First-principles data

Crystal, Symmetry, Case, experiment, Theory, Remark, Result
β-Si3N4, P63/m, "Si on N's site next to a vacancy of N, on the N site with 3 Si neighbours at a mean 1.74 Å and the N site with 3 Si neighbours at a mean 1.74 Å, net spin 0 μB at charge -2 and 1 μB at charge -3", -, HISS, "such barriers missed their lab check, and real ones can be far lower", classical barrier for electron capture at charge state -2 (configuration-coordinate diagram) 0.03 eV; Marcus barrier height for electron trapping at the defect with charge -2 0.04 eV
anatase titanium(IV) oxide, No. 141, "Ti-vacancy-assisted migration of Ti-site Si, path: the lowest for long-range travel along one line, charge -4", -, PBEsol, a rival form or path lies close; not checked against measurements, "pressure derivative of the migration barrier, dE_m/dP 3.1 Å3; dE_m/dε for in-plane biaxial strain, (001) plane (ε > 0 in tension) 184 meV/%; min. dE_m/dε over orientations (uniaxial stress ∥ [100], tensile ε > 0) 62 meV/%; maximum strain derivative of the migration barrier over orientations, uniaxial stress along [100] (tensile strain positive) 91 meV/%"
atomistic model 3 of SiO2 on the basal planes of 4H-SiC, -, O atom (bonded to 2 Si at 1.57 to 1.58 Å with an angle of 156°; 3.8 Å from the defect's centre; 2.8 Å into the amorphous SiO2 from the interface at the Si face (0001) of 4H-SiC) at a Si dangling bond (backed by three C) with added F (charge 0; 0.1 Å into the amorphous SiO2 from the interface at the Si face (0001) of 4H-SiC) in a stack, -, r2SCAN ΔSCF on HSE06 geometries, atoms' shifts narrowly missed their lab check; one small model of the interface, O 1s core-level shift relative to the same atom in the defect-free structure -0.04 eV
diamond cubic Si, Fd-3m, "interstitial B, net spin 1 μB at charge 0 and 0 μB at charge -1", -, r2SCAN, "one charge is never the lowest (negative U); such barriers missed their lab check, and real ones can be far lower", classical barrier for electron capture at charge state 0 (configuration-coordinate diagram) 0.00 eV; Marcus barrier height for electron trapping at the defect with charge 0 0.00 eV; hole capture barrier from Marcus theory (initial charge state -1) 0.19 eV
wurtzite CdS, P63mc, Y on Cd's site, -, DD-RSH-CAM + a hydrogenic model with r2SCAN's band mass, this method missed its lab check, (+/0) CTL above the VBM 2.78 eV; donor ionization energy (+/0) 0.03 eV
amorphous In-Zn oxide (In:Zn = 1:2), -, "O atom (bonded to 3 In and 1 Zn; 3.79 Å from the defect) at an O vacancy (charge 0; the missing O was bonded to 3 In and 1 Zn; nearest metals In at 1.2 Å, Zn at 2.1 Å, In at 2.3 Å, In at 3.1 Å and In at 3.2 Å)", -, r2SCAN, not checked against measurements; a learned potential made the glass; the structure isn't a minimum in HSE06; with the core hole its sign may differ, "ΔEB(O 1s, initial state) with respect to the pristine-film O average -0.18 eV; initial-state contribution to the O 1s binding energy shift, referenced to the same atom with no defect present 0.02 eV"
clean Ru(0001) surface, -, "Cl atom (bonded to 3 Ru of the surface) of reacted SiHCl3 (split into Cl2Si (on Ru), H (on Ru) and Cl (on Ru)), surface concentration Γ = 0.99 nm⁻²", -, RPBE ΔSCF on r2SCAN+rVV10 geometries, not checked against measurements; other products may be lower, Cl 2p3/2 core-electron binding energy shift (ΔCEBE) relative to Cl bound to Si in an isolated SiHCl3 molecule once the adsorbate-free substrate's work function is added -2.78 eV
electron-induced heterolytic cleavage GaHF2 → GaF2⁺ + H⁻ in the gas phase, -, -, -, PBE0-D3(BJ)//ωB97X-D3(BJ), not checked against measurements, thermochemical onset at 0 K 11.97 eV
Ag, Fm-3m, "(775) surface, unreconstructed, vicinal to (111)", Ag (Fm-3m): mean surface energy 1.14 J/m², r2SCAN+rVV10 on rescaled PBEsol geometries, not checked against measurements, surface energy σ 1.24 J m-2
clean Cu(111) surface, -, "Cl atom (bonded to 3 Cu of the surface; one of 3 alike) of the adsorbed product of the step MoCl3* → MoCl2* + Cl* (earlier: MoCl5 dissociates at its bond to Cl, then the fragment gives Cl to the face), surface concentration Γ = 1.14 nm⁻²", -, PBEsol ΔSCF on r2SCAN+rVV10 geometries, "its lab check passed, but had no case like this; the product may have lower forms", binding energy Eb of the chlorine 2p3/2 level with respect to the Fermi energy after calibration to one experimental line 198.39 eV
oxygen vacancy in amorphous indium–gallium–zinc oxide (In:Ga:Zn atomic ratio 4:1:1), -, "simulation cell of 174 atoms, sample ID 4", -, DD-PBE0 + transition-state theory with r2SCAN prefactors, a learned potential made the glass; not checked against measurements; corrected for the glass's own relaxation, log₁₀(D / cm² s⁻¹) in charge state +2 at 100 °C -21.4; log₁₀(D / cm² s⁻¹) in charge state +2 at 200 °C -16.9; log₁₀(D / cm² s⁻¹) in charge state +2 at 300 °C -14.0; log₁₀(D / cm² s⁻¹) in charge state +2 at 400 °C -11.9
SiClN(CH3)2 adspecies on the Si termination of Mo5Si3(110), -, -, -, r2SCAN+rVV10//rev-vdW-DF2, the same calculation in rev-vdW-DF2 missed its lab check, "formation energy against CH4(g), NH3(g), SiH4(g), HCl(g) and H2(g) -0.38 eV"
amorphous InGaZnO_x (In/Ga/Zn molar ratio 1/1/2), -, "Zn atom (bonded to 4 O; to 5 O without the defect; 2.33 Å from the defect) at an O vacancy holding one H (charge -1; as H on metal; the missing O was bonded to 1 In, 1 Ga and 2 Zn; nearest metals Zn at 2.0 Å, Ga at 2.0 Å, In at 2.1 Å, Zn at 2.3 Å and Zn at 3.4 Å)", -, HSE06 on r2SCAN geometries, "such values missed their lab check; a learned potential made the glass; it may ionize in a larger cell; metals trap two of the electrons, and in HSE06 such forms are almost never as stable as charge +1", ⁶⁷Zn quadrupole coupling constant (C_Q) 23.7 MHz
gas-phase reaction SiMe3(NHEt) → SiMe3(NH2) + C2H4, -, -, -, CCSD(T)//PBE0-D3(BJ), not checked against measurements, single-step enthalpy barrier at 298 K 287.0 kJ/mol
H-terminated Si0.5Ge0.5(100)-(2×1) surface with one H per dimer atom, -, "removal of one surface atom as GeH(g), lateral cell area of 1.23 nm²", -, RPBE//r2SCAN+rVV10, not checked against measurements; an upper bound; one random arrangement of the alloy, "ΔE_rem (minimum over sites found, any ligands supplied by the surface) 4.78 eV"
gaseous Te(OH)(OiPr), -, name: hydroxo(isopropoxo)tellurium, -, binary-encounter-Bethe (BEB) theory on Hartree-Fock orbitals with an ωB97M-V threshold, not checked against measurements, total electron impact ionisation cross-section at 10 eV 0.503 Å²; total electron impact ionisation cross-section at 12 eV 1.06 Å²; total electron impact ionisation cross-section at 15 eV 2.36 Å²; total electron impact ionisation cross-section at 20 eV 5.55 Å²; total electron impact ionisation cross-section at 30 eV 10.4 Å²; total electron impact ionisation cross-section at 50 eV 14.5 Å²
the reaction RhO(MeCp)* → Rh(MeCp)* + O* on Rh(211), -, -, -, rev-vdW-DF2, -, "transition-state Rh–O bond length for the bond being broken 2.39 angstrom; absolute value of the transition-state imaginary frequency, frozen slab 157 cm^-1; transition-state net Bader charge of the adsorbate -0.68 e; ZPE difference between transition state and initial state 0.00 eV"
amorphous HfO2 with 6.7 OH groups/nm², -, "C atom (in C2F3O2; bonded to 2 O and C) of reacted CF3COOH (split into C2F3O2 (on Hf) and H (on O)), surface concentration Γ = 0.84 nm⁻²", -, PBEsol ΔSCF on r2SCAN+rVV10 geometries, "not checked against measurements; one small patch, and a learned potential made the glass; other products may be lower; less sure, as electrons probably drifted into a level that the hole pulls down", ΔBE(C 1s) vs. C bonded to 2 O and C in CF3COOH(g) -2.90 eV
α-cristobalite SiO2(101) surface with 4.9 single silanol groups per nm², -, "band of the Si-O stretch of O bonded to Hf and Si (mixed with the Hf-O stretch of O bonded to Hf and Si; one mode per cell) at the reacting site before the step Hf-O-H* + HfCl4 → Hf-O-HfCl3* + HCl (earlier: HfCl4 binds at O-H and loses Cl as HCl, then H2O replaces the grafted group's Cl with OH, releasing HCl (three times)), lateral cell size 1.6 nm²", -, r2SCAN+rVV10, -, mean length of the bonds involved in the stretch 1.608 angstrom; Cartesian IFC between the bonded atoms in the bond direction 26.6 eV/Å²; contrib. of named motion to band 49 %
gas-phase reaction GaCl(OiPr)2 → Ga(OiPr)2 + Cl, -, -, -, PBE0-D3(BJ), not checked against measurements, bond dissociation energy at 298 K (as an enthalpy) 414.7 kJ/mol; ΔS_rxn at 298 K and 1 bar 129 J/(mol K)
Fe-doped polar orthorhombic Hf0.5Zr0.5O2 (Pca2₁) with Fe on 6.25% of cation sites and charge-compensating vacancies on 1.56% of O sites, -, "cell relaxed to zero stress, single Hf15Zr15Fe2O63 SQS, all units switched together through Pbcm, oxygen penetrating the cation planes", -, LDA, not checked against measurements, "energy barrier for polarization reversal 131.4 meV per formula unit; energy of the switched state relative to the initial state, with the dopant sites unchanged 3.9 meV per formula unit; ½ΔP on switching, c-axis component 67.3 μC cm⁻²"
extra Mo atom in borosilicate glass with four B to 15 Si, -, "q = 0, mean over supercells", -, r2SCAN, not checked against measurements; the glass is a bond-switching model, energy barrier to migrate 10 Å from the most stable site 1.83 eV
zirconium(III) nitride, No. 225, "bound Cl–vacancy pair, with the vacancy on the Zr site,, Cl coordinated by 6 N and 4 Zr", -, r2SCAN, "rough, from a coarse k-mesh", relaxation volume 7.9 Å3
Pt3Bi2Se2, No. 199, r2SCAN-relaxed structure, -, r2SCAN + Boltzmann transport with a constant mean free path, "this method missed its lab check; the bands' parts of the mean Hall coefficient nearly cancel, so unequal scattering could change even its sign", "ordinary RH at 295 K (low-field limit, negative if electron-like) 1.99 ×10⁻¹⁰ m³/C"